Within r2SCAN+rVV10, TaCl5 on a suspended single layer of WSe2 (coverage 0.66 per nm², intact) is found to have a nearest nonbonded approach of adsorbate Ta to surface Se of 3.78 Å and a largest Δd(Ta-Cl) on adsorption of 0.042 Å.